Si-I, sulfur-carbon pair (S_Si–C_Si), charge +1, spin 1/2, about C3v symmetry, nucleus: C with 3 Si at 1.91 Å, part of the defect and with the most spin by r²SCAN on HSE06 geometries (remark: sensitive to the k-mesh) → net spin within the atom's Voronoi cell 0.544 electrons
gas-phase dissociative ionization e⁻ + RhCp(C4H6) → Rh(C4H6)⁺ + Cp + 2 e⁻, ligand: butadiene by PBE0-D3(BJ)//ωB97X-D3(BJ) (remark: not checked against measurements) → thermodynamic energy threshold E_thr at 0 K 10.52 eV
Si(001)/Si4O5N2 interface, Si dangling bond (backed by three Si, a model of the Pb1 centre) near the interface, 1.0 Å into the Si from interface 2, total charge +1, reaction: Si-H → bare Si + H in a nearby bond by DFT-r2SCAN (remark: one path at one site in one model; the products have a lower arrangement; only H's modes are counted; the same calculation in HSE06 missed its lab check) → zero-point vibrational energy (ZPVE) correction to the forward barrier height, with H -0.074 eV, zero-point energy correction to the forward activation energy, with deuterium -0.052 eV, ΔE_ZPE,rev (H) -0.082 eV, zero-point vibrational energy correction to the reverse activation barrier, deuterium isotope -0.058 eV, zero-point vibrational energy (ZPVE) correction to the energy of reaction, with H 0.008 eV, zero-point energy correction to the reaction energy, with deuterium 0.006 eV
the reaction Ta(NH3)I2* → Ta(NH2)(HI)I* on N-terminated ε-TaN(10-11) by r²SCAN+rVV10//rev-vdW-DF2 (remark: the same calculation in rev-vdW-DF2 missed its lab check; the barrier may be far too high, as the path may not begin at the reactant's lowest pose; only an estimate, as no saddle converged) → activation energy (E_a) relative to the adsorbed reactant state 2.08 eV
BeSe (space group F-43m, cubic), slip by 1/2[1-10] on (111), slip between the widely spaced atomic planes (shuffle) by HSE06 on r²SCAN geometries (remark: not checked against measurements) → unstable stacking energy, atoms relaxed laterally as well as along the fault normal 1342 mJ/m²
NiSi (space group Pnma, orthorhombic), Sn_i migration, b is the shortest and c the longest lattice vector by DFT-r2SCAN (remark: not checked against measurements) → diffusion barrier along [010] 1.74 eV, migration barrier in all three dimensions 2.27 eV, highest saddle-point energy along the Sn diffusion path relative to bulk Sn 6.07 eV
TiC (space group Fm-3m, cubic), vacancy-assisted zinc migration, substitutional on the C site, paired with V_C by DFT-r2SCAN → net Bader charge of the Zn atom in the transition state -0.34 e, local magnetic moment on Zn in the transition state 0.0 μB, relaxation volume ΔV_rel at the transition state 16.3 Å^3, closest Zn-C contact in the saddle-point configuration 2.08 Å, closest Zn-Ti contact in the saddle-point configuration 2.35 Å
NH3* on O-precovered Ru(0001), 7.9 O nm⁻², periodic surface cell of 1.02 square nanometres by RPBE//rev-vdW-DF2 (remark: the same calculation in rev-vdW-DF2 missed its lab check on clean surfaces) → ΔE_ads (negative for stable adsorption) -0.83 eV, E_ads − E_ads(clean surface), positive if weaker -0.19 eV
CH3CH(CH3)O_ads → CH3CHCH3_ads + O_ads on silicon-terminated TiSi2(111) with the C54 structure by r²SCAN+rVV10//rev-vdW-DF2 (remark: not checked against measurements) → ΔE_r (each adsorbed species calculated separately) -0.71 eV
amorphous phase of InGaZnO4 (3 K/ps quench), Zn atom (bonded to 4 O; to 5 O without the defect; 2.46 Å from the defect) at an O vacancy holding two H (charge 0; as two H on metals; the missing O was bonded to 1 In, 1 Ga and 2 Zn; nearest metals Ga at 1.9 Å, Zn at 2.2 Å, In at 2.4 Å, Zn at 2.5 Å and Ga at 3.5 Å) by DFT-r2SCAN (remark: such values missed their lab check; a learned potential made the glass) → nuclear quadrupole coupling constant C_Q of ⁶⁷Zn -36.0 MHz, asymmetry parameter of the nuclear quadrupole interaction 0.73
Nb4N3 (space group I4/mmm, tetragonal), dissolved Co, element-rich limits at μ_i = μ_i(pure element) or where a vacancy formation energy reaches zero, other compounds neglected by RPBE on r²SCAN geometries (remark: the same calculation in r2SCAN missed its lab check; this route is in doubt) → equilibrium activation energy Q for diffusion via Nb vacancies in the Nb-rich limit, measured from its lowest-energy site 4.23 eV, N-rich equilibrium activation enthalpy of diffusion via V_Nb, with its most stable site as the zero of energy 2.86 eV
free-standing (011) slab of polar orthorhombic (Pca21) Hf0.5Zr0.5O2 with 4 cation layers, P_s along c, interleaved Hf and Zr atomic layers, nothing adsorbed by HSE06 on r²SCAN+rVV10 geometries (remark: not checked against measurements; includes the effect of the field from its faces' net charge; it may have no barrier to the lower form; only metastable) → surface excess energy per unit area relative to the parent crystal, averaged over both sides 1.643 J m⁻², E_rel (reference: bulk monoclinic P21/c) 1027.4 meV per cation